Calculated properties

1. gaseous dimanganese decacarbonyl (Mn2(CO)10), Mn atom (bonded to 5 C and Mn; one of 2 alike), one molecule in free space: PBEsol ΔSCF on r²SCAN+rVV10 geometries (remark: its lab check passed, but lacked some of these elements; its calibration, in a metal, may not carry over; less sure for a transition metal in a compound) core-level Mn 2p3/2 binding energy (from the vacuum level, calibrated to one measured line) 646.97 eV